Relaxed structures from a DFT study of P on As's site at the Ga core of the perfect 60° dislocation in GaAs (F-43m)

They can include metastable forms and reference structures, such as a clean host or a free molecule. Learned potentials proposed many of the starting structures, and made any amorphous part.

The defect in the dipole's cell (As287Ga288P, charge +2), relaxed in r2SCAN:
576
Lattice="18.9511 -19.7375 -0.8986 22.6495 19.7375 0.508 0 0 16.0337" pbc="T T T"
As 24.825 -0.434 -0.233
As 23.017 -3.706 0.006
Ga 18.337 -2.877 -0.012
Ga 25.327 -2.87 0.01
Ga 23.186 -6.171 0.137
As 16.095 -3.751 0.079
As 20.641 -16.86 0.212
Ga 23.022 -16.024 0.206
As 23.19 -13.557 0.236
As 25.609 -10.273 0.229
Ga 20.932 -9.452 0.22
As 20.877 -6.989 0.158
As 27.961 -6.92 0.203
Ga 16.27 -6.193 0.219
As 30.342 -3.436 0.184
Ga 16.117 -16.038 0.268
As 16.276 -13.583 0.331
Ga 25.555 -12.764 0.25
Ga 18.58 -12.741 0.266
As 18.626 -10.284 0.267
Ga 27.956 -9.439 0.269
Ga 30.303 -5.993 0.27
Ga 14.069 -9.484 0.386
As 14.012 -7.06 0.388
Ga 11.644 -3.011 0.408
As 11.136 -0.639 0.38
As 11.783 -10.295 0.516
Ga 32.878 -2.744 0.493
Ga 9.477 -6.366 0.622
As 7.164 -7.048 0.729
As 9.471 -3.985 0.75
As 40.423 -0.436 0.667
As 33.506 -0.324 0.744
Ga 35.91 0.438 0.696
As 36.456 2.864 0.844
Ga 5.172 -2.853 0.88
Ga 1.193 0.441 1.049
Ga 32.087 3.96 1.027
Ga 34.439 7.036 0.965
As 5.707 -0.438 1.074
Ga 8.131 0.337 1.068
As 8.82 2.746 1.138
As 32.124 6.35 1.07
P 29.909 3.143 1.182
As 11.315 6.003 1.25
Ga 27.567 7.077 1.247
Ga 29.817 10.282 1.169
Ga 11.356 3.454 1.265
Ga 13.652 6.923 1.326
As 13.658 9.444 1.274
As 27.524 9.496 1.264
Ga 16.003 10.269 1.349
Ga 25.333 13.589 1.342
Ga 25.453 3.739 1.421
As 18.406 6.151 1.409
As 25.318 6.185 1.359
Ga 20.713 6.98 1.406
As 20.67 9.443 1.378
Ga 22.975 10.28 1.353
As 23.03 12.738 1.382
As 16.065 12.758 1.354
Ga 18.424 13.555 1.397
As 25.507 16.041 1.424
As 14.445 -0.536 1.544
As 16.254 2.836 1.463
As 23.215 2.858 1.51
Ga 18.558 3.686 1.494
As 18.622 16.021 1.46
Ga 20.995 16.863 1.467
As 21.366 -0.439 1.748
Ga 16.678 0.39 1.666
Ga 23.627 0.419 1.731
As 28.291 -0.337 1.761
As 19.518 -3.713 2.016
Ga 21.799 -2.88 1.98
Ga 30.258 0.981 2.014
As 26.615 -3.646 2.058
Ga 14.931 -2.92 2.063
Ga 28.963 -2.757 2.114
Ga 19.532 -16.023 2.222
Ga 22.042 -12.732 2.24
As 22.097 -10.265 2.227
Ga 24.429 -9.45 2.222
As 17.423 -7.01 2.224
As 24.395 -6.971 2.157
Ga 19.704 -6.169 2.153
Ga 26.725 -6.13 2.182
As 17.195 -16.884 2.262
As 19.711 -13.564 2.264
Ga 15.182 -12.729 2.347
As 29.12 -10.318 2.292
Ga 17.487 -9.459 2.275
As 31.478 -6.889 2.305
As 15.202 -10.294 2.377
Ga 12.874 -6.263 2.408
As 12.746 -3.85 2.394
Ga 10.642 -9.52 2.542
Ga 33.855 -6.125 2.453
As 34.015 -3.639 2.507
As 10.616 -7.122 2.6
Ga 36.449 -2.865 2.57
As 36.967 -0.433 2.692
Ga 39.346 0.418 2.679
Ga 6.076 -6.206 2.756
Ga 8.462 -3.088 2.794
Ga 32.547 0.736 2.77
As 6.161 -3.775 2.861
Ga 35.454 3.792 2.859
As 35.54 6.213 2.949
As 2.269 -0.414 3.048
As 33.163 3.087 2.984
As 9.046 -0.722 3.095
Ga 4.646 0.439 3.076
As 5.202 2.865 3.108
Ga 7.651 3.624 3.136
Ga 28.793 3.899 3.139
Ga 30.999 7.119 3.095
As 7.76 6.114 3.161
As 28.724 6.306 3.231
Ga 10.14 6.891 3.233
As 30.967 9.519 3.152
As 12.668 2.708 3.308
Ga 12.489 10.318 3.257
Ga 26.396 10.305 3.283
As 26.428 12.741 3.332
Ga 13.147 0.242 3.427
As 26.62 2.918 3.422
Ga 14.989 3.638 3.423
As 14.879 6.123 3.354
As 21.884 6.158 3.416
Ga 17.207 6.965 3.399
Ga 24.164 7.005 3.365
As 17.181 9.443 3.362
As 24.114 9.455 3.351
Ga 19.509 10.262 3.381
As 19.573 12.729 3.399
Ga 21.901 13.564 3.395
Ga 24.433 16.89 3.442
As 19.769 2.857 3.524
Ga 22.046 3.701 3.498
As 22.1 16.023 3.463
As 17.899 -0.442 3.717
Ga 20.164 0.41 3.712
Ga 27.054 0.5 3.717
As 24.831 -0.43 3.775
As 23.019 -3.705 4.014
Ga 18.337 -2.876 3.997
Ga 25.329 -2.867 4.018
Ga 23.187 -6.17 4.145
As 16.095 -3.749 4.087
As 20.641 -16.86 4.22
Ga 23.022 -16.024 4.215
As 23.19 -13.557 4.244
As 25.609 -10.273 4.237
Ga 20.932 -9.451 4.228
As 20.878 -6.989 4.166
As 27.961 -6.92 4.211
Ga 16.271 -6.191 4.227
As 30.34 -3.435 4.193
Ga 16.113 -16.038 4.275
As 16.275 -13.583 4.338
Ga 25.555 -12.764 4.258
Ga 18.58 -12.741 4.274
As 18.626 -10.284 4.275
Ga 27.956 -9.439 4.276
Ga 30.303 -5.993 4.277
Ga 14.072 -9.48 4.395
As 14.013 -7.057 4.397
Ga 11.644 -3.011 4.416
As 11.136 -0.639 4.389
As 11.787 -10.289 4.525
Ga 32.872 -2.738 4.501
Ga 9.477 -6.367 4.63
As 7.164 -7.049 4.738
As 40.424 -0.436 4.675
As 33.479 -0.311 4.737
Ga 35.894 0.443 4.699
As 9.471 -3.985 4.758
As 36.449 2.867 4.847
Ga 5.172 -2.853 4.889
Ga 32.141 3.967 5.023
Ga 34.445 7.043 4.974
As 5.707 -0.438 5.083
Ga 8.13 0.337 5.076
Ga 1.194 0.441 5.057
As 8.82 2.746 5.146
As 32.132 6.355 5.077
As 29.904 3.108 5.152
Ga 29.817 10.281 5.178
Ga 11.356 3.454 5.274
As 11.315 6.003 5.258
Ga 13.652 6.923 5.335
Ga 27.568 7.068 5.253
As 13.659 9.444 5.283
As 27.526 9.49 5.27
Ga 25.462 3.742 5.422
As 18.407 6.151 5.418
As 25.317 6.186 5.366
Ga 20.713 6.98 5.415
As 20.671 9.443 5.387
Ga 16.003 10.269 5.357
Ga 22.975 10.279 5.362
As 23.03 12.738 5.391
As 16.065 12.758 5.363
Ga 18.424 13.555 5.405
Ga 25.333 13.589 5.352
As 25.507 16.042 5.433
As 16.254 2.836 5.471
As 23.222 2.859 5.515
Ga 18.558 3.686 5.503
As 18.622 16.021 5.469
Ga 20.995 16.863 5.475
As 14.445 -0.536 5.552
Ga 16.678 0.39 5.674
Ga 23.628 0.419 5.738
As 21.367 -0.438 5.756
As 28.276 -0.361 5.774
As 19.518 -3.712 6.024
Ga 21.8 -2.88 5.987
As 26.607 -3.657 6.067
Ga 14.931 -2.92 6.072
Ga 28.953 -2.773 6.125
Ga 30.268 0.902 6.08
Ga 19.53 -16.023 6.23
Ga 22.04 -12.733 6.248
As 22.095 -10.267 6.236
Ga 24.427 -9.453 6.23
As 17.423 -7.01 6.233
As 24.392 -6.976 6.165
Ga 19.704 -6.169 6.162
Ga 26.721 -6.138 6.191
As 17.192 -16.884 6.269
As 19.709 -13.564 6.273
As 29.12 -10.318 6.3
Ga 17.487 -9.459 6.284
As 31.478 -6.888 6.313
Ga 15.182 -12.73 6.355
As 15.202 -10.294 6.385
Ga 12.874 -6.263 6.417
As 12.745 -3.85 6.402
Ga 33.854 -6.123 6.46
As 34.014 -3.636 6.512
Ga 10.642 -9.52 6.551
As 10.616 -7.122 6.609
Ga 36.448 -2.863 6.577
As 36.96 -0.43 6.693
Ga 39.342 0.419 6.684
Ga 6.076 -6.207 6.765
Ga 8.462 -3.089 6.802
Ga 32.567 0.727 6.8
As 6.162 -3.776 6.869
Ga 35.458 3.789 6.873
As 33.169 3.083 6.999
As 35.54 6.211 6.958
As 9.046 -0.722 7.103
As 2.268 -0.414 7.057
Ga 4.646 0.439 7.085
As 5.201 2.865 7.116
Ga 7.651 3.624 7.145
Ga 31 7.115 7.103
Ga 28.768 3.902 7.181
As 7.76 6.114 7.169
As 28.721 6.308 7.243
Ga 10.14 6.891 7.241
As 30.967 9.516 7.16
As 12.668 2.709 7.317
Ga 12.489 10.318 7.265
Ga 26.397 10.301 7.29
As 26.429 12.739 7.34
Ga 13.147 0.242 7.436
As 26.603 2.91 7.437
Ga 14.99 3.638 7.432
As 14.88 6.123 7.363
As 21.885 6.157 7.424
Ga 17.207 6.965 7.408
Ga 24.165 7.004 7.375
As 17.181 9.443 7.371
As 24.115 9.454 7.359
Ga 19.509 10.262 7.39
As 19.573 12.729 7.408
Ga 21.901 13.564 7.404
As 19.772 2.857 7.531
Ga 22.05 3.701 7.505
As 22.099 16.024 7.472
Ga 24.433 16.89 7.451
As 17.9 -0.442 7.725
Ga 20.165 0.41 7.72
Ga 27.049 0.492 7.729
As 24.825 -0.434 7.785
As 23.016 -3.707 8.023
Ga 18.337 -2.876 8.005
Ga 25.326 -2.872 8.027
As 16.095 -3.749 8.095
As 20.638 -16.86 8.229
Ga 23.02 -16.024 8.223
As 25.609 -10.274 8.245
Ga 20.931 -9.452 8.237
As 20.877 -6.99 8.175
As 27.96 -6.922 8.22
Ga 16.271 -6.191 8.236
Ga 23.186 -6.172 8.153
As 30.339 -3.439 8.202
Ga 16.116 -16.038 8.286
As 16.276 -13.582 8.348
As 23.189 -13.557 8.253
Ga 25.555 -12.765 8.267
Ga 18.58 -12.742 8.283
As 18.626 -10.284 8.284
Ga 27.956 -9.441 8.285
Ga 30.302 -5.995 8.286
Ga 14.072 -9.481 8.403
As 14.013 -7.057 8.405
Ga 11.644 -3.011 8.425
As 11.136 -0.639 8.398
As 11.787 -10.289 8.533
Ga 32.875 -2.744 8.511
Ga 9.477 -6.367 8.639
As 7.164 -7.05 8.746
As 40.42 -0.435 8.682
Ga 35.908 0.441 8.713
As 9.471 -3.985 8.767
As 33.501 -0.322 8.758
Ga 5.172 -2.854 8.897
As 36.455 2.865 8.86
Ga 32.138 3.968 9.034
Ga 34.446 7.043 8.982
As 5.707 -0.438 9.091
Ga 8.131 0.336 9.085
Ga 1.191 0.441 9.065
As 32.132 6.356 9.087
As 8.82 2.746 9.155
As 29.901 3.112 9.178
Ga 29.818 10.28 9.186
Ga 11.356 3.454 9.282
As 11.315 6.003 9.266
Ga 13.652 6.923 9.343
Ga 27.567 7.071 9.266
As 13.658 9.444 9.291
As 27.526 9.492 9.281
Ga 25.455 3.739 9.437
As 18.407 6.151 9.426
As 25.317 6.184 9.376
Ga 20.714 6.979 9.424
As 20.671 9.442 9.395
Ga 16.002 10.27 9.365
Ga 22.976 10.278 9.371
As 23.03 12.737 9.399
As 16.065 12.76 9.37
Ga 18.424 13.556 9.413
Ga 25.334 13.586 9.36
As 25.507 16.04 9.441
As 16.256 2.836 9.48
As 23.217 2.857 9.527
Ga 18.562 3.686 9.511
As 18.621 16.022 9.476
Ga 20.994 16.864 9.483
As 14.445 -0.536 9.561
Ga 16.678 0.39 9.683
Ga 23.626 0.417 9.748
As 21.365 -0.439 9.765
As 28.275 -0.363 9.784
As 19.517 -3.713 10.032
Ga 21.799 -2.881 9.996
As 26.605 -3.659 10.076
Ga 14.931 -2.92 10.08
Ga 28.952 -2.776 10.134
Ga 30.269 0.898 10.079
Ga 19.529 -16.024 10.24
As 22.095 -10.267 10.244
Ga 24.427 -9.454 10.239
As 17.422 -7.011 10.241
As 24.391 -6.977 10.174
Ga 19.703 -6.17 10.17
Ga 26.72 -6.14 10.2
As 17.191 -16.884 10.281
As 19.709 -13.564 10.282
Ga 22.04 -12.734 10.257
As 29.12 -10.319 10.309
Ga 17.487 -9.46 10.292
As 31.478 -6.89 10.322
Ga 15.181 -12.731 10.364
As 15.202 -10.295 10.394
Ga 12.873 -6.263 10.425
As 12.746 -3.85 10.411
Ga 33.854 -6.125 10.47
As 34.015 -3.639 10.523
Ga 10.642 -9.521 10.559
As 10.616 -7.123 10.617
Ga 36.449 -2.865 10.587
As 36.964 -0.432 10.709
Ga 39.344 0.418 10.696
Ga 6.076 -6.207 10.773
Ga 8.462 -3.089 10.811
Ga 32.567 0.725 10.806
As 6.161 -3.776 10.878
Ga 35.457 3.788 10.883
As 33.167 3.081 11.009
As 35.539 6.21 10.967
As 9.046 -0.723 11.112
As 2.268 -0.414 11.063
Ga 4.645 0.439 11.092
As 5.201 2.865 11.124
Ga 31 7.114 11.114
Ga 7.651 3.623 11.153
Ga 28.768 3.9 11.211
As 7.759 6.114 11.177
Ga 10.14 6.891 11.249
As 30.967 9.515 11.169
As 12.668 2.708 11.325
As 28.721 6.307 11.255
Ga 12.489 10.317 11.274
Ga 26.398 10.3 11.302
As 26.429 12.738 11.35
Ga 13.147 0.242 11.444
As 26.603 2.909 11.449
Ga 14.99 3.638 11.44
As 14.88 6.123 11.371
As 21.886 6.157 11.434
Ga 17.207 6.965 11.416
Ga 24.166 7.003 11.384
As 17.181 9.443 11.378
As 24.115 9.453 11.369
Ga 19.509 10.262 11.398
As 19.573 12.729 11.415
Ga 21.901 13.564 11.411
As 19.773 2.857 11.542
Ga 22.051 3.7 11.519
As 22.1 16.024 11.479
Ga 24.433 16.89 11.458
As 17.899 -0.442 11.734
Ga 20.164 0.41 11.729
Ga 27.048 0.491 11.738
As 24.824 -0.435 11.794
As 23.015 -3.708 12.031
Ga 18.337 -2.876 12.014
Ga 25.325 -2.873 12.035
As 16.095 -3.75 12.104
As 20.641 -16.86 12.237
Ga 23.022 -16.024 12.231
Ga 20.931 -9.453 12.246
As 20.876 -6.99 12.184
As 27.96 -6.922 12.229
Ga 16.271 -6.192 12.244
Ga 23.185 -6.173 12.162
As 30.338 -3.44 12.21
Ga 16.111 -16.038 12.297
As 23.189 -13.558 12.261
Ga 25.555 -12.765 12.275
Ga 18.579 -12.742 12.292
As 18.625 -10.285 12.293
As 25.609 -10.274 12.254
Ga 27.956 -9.441 12.294
Ga 30.302 -5.996 12.295
As 16.274 -13.583 12.357
Ga 14.071 -9.481 12.412
As 14.013 -7.058 12.414
Ga 11.644 -3.012 12.433
As 11.136 -0.639 12.406
As 11.787 -10.29 12.542
Ga 32.874 -2.744 12.52
Ga 9.477 -6.367 12.647
As 40.425 -0.436 12.691
Ga 35.903 0.442 12.724
As 7.163 -7.05 12.754
As 9.471 -3.985 12.775
As 33.494 -0.32 12.77
Ga 5.172 -2.853 12.905
As 36.446 2.867 12.875
Ga 32.138 3.963 13.046
Ga 34.443 7.041 12.991
As 5.706 -0.438 13.099
Ga 8.13 0.337 13.093
Ga 1.194 0.441 13.073
As 32.131 6.352 13.097
As 8.82 2.746 13.163
As 29.901 3.11 13.21
Ga 29.816 10.28 13.194
Ga 11.356 3.454 13.29
As 11.315 6.003 13.275
Ga 27.57 7.063 13.28
As 13.658 9.444 13.299
As 27.527 9.487 13.292
As 18.407 6.151 13.434
As 25.318 6.183 13.386
Ga 13.652 6.923 13.351
Ga 20.713 6.98 13.432
As 20.671 9.443 13.403
Ga 16.003 10.269 13.374
Ga 22.975 10.279 13.379
As 23.03 12.738 13.407
As 16.065 12.758 13.379
Ga 18.424 13.555 13.422
Ga 25.333 13.589 13.367
As 25.506 16.042 13.449
As 16.254 2.836 13.488
As 23.225 2.859 13.54
Ga 18.559 3.686 13.519
Ga 25.467 3.739 13.454
As 18.623 16.02 13.485
Ga 20.995 16.863 13.491
As 14.445 -0.537 13.569
Ga 16.678 0.389 13.691
As 21.365 -0.439 13.773
As 28.272 -0.366 13.792
Ga 23.626 0.418 13.756
As 19.518 -3.713 14.041
Ga 21.799 -2.88 14.005
As 26.605 -3.66 14.084
Ga 14.93 -2.92 14.089
Ga 28.952 -2.777 14.142
Ga 30.268 0.889 14.088
Ga 19.532 -16.024 14.247
Ga 24.427 -9.453 14.247
As 17.422 -7.011 14.25
As 24.391 -6.977 14.183
Ga 19.703 -6.17 14.179
Ga 26.72 -6.139 14.208
As 17.195 -16.885 14.287
As 19.71 -13.564 14.29
Ga 22.041 -12.734 14.265
As 22.095 -10.267 14.253
As 29.12 -10.318 14.317
Ga 17.486 -9.46 14.301
As 31.478 -6.889 14.331
Ga 15.18 -12.732 14.373
As 15.201 -10.296 14.403
Ga 12.873 -6.263 14.434
As 12.745 -3.85 14.419
Ga 33.855 -6.126 14.478
As 34.017 -3.64 14.53
Ga 10.642 -9.521 14.568
As 10.616 -7.123 14.626
Ga 36.451 -2.865 14.594
As 36.968 -0.433 14.714
Ga 39.347 0.418 14.703
Ga 6.076 -6.206 14.781
Ga 8.462 -3.088 14.819
Ga 32.566 0.723 14.824
As 6.161 -3.775 14.886
Ga 35.445 3.787 14.899
As 33.151 3.082 15.031
As 35.538 6.209 14.976
As 9.046 -0.722 15.12
As 2.269 -0.414 15.073
Ga 4.646 0.439 15.101
As 5.202 2.865 15.133
Ga 30.996 7.117 15.122
Ga 7.651 3.623 15.161
As 7.76 6.114 15.186
As 30.966 9.517 15.177
As 12.668 2.709 15.334
Ga 28.803 3.885 15.276
As 28.724 6.297 15.27
Ga 10.14 6.891 15.258
Ga 12.489 10.318 15.282
Ga 26.396 10.304 15.307
Ga 14.989 3.638 15.448
As 14.879 6.123 15.38
As 21.884 6.158 15.441
Ga 17.207 6.965 15.424
Ga 24.164 7.004 15.393
As 17.181 9.443 15.387
As 24.114 9.455 15.376
Ga 19.509 10.262 15.406
As 19.573 12.729 15.424
As 26.428 12.741 15.356
Ga 21.901 13.564 15.42
Ga 13.147 0.242 15.452
As 19.769 2.857 15.549
As 26.621 2.912 15.468
Ga 22.047 3.701 15.524
As 22.1 16.024 15.488
Ga 24.433 16.89 15.467
As 17.899 -0.442 15.742
Ga 20.163 0.41 15.737
Ga 27.047 0.493 15.748
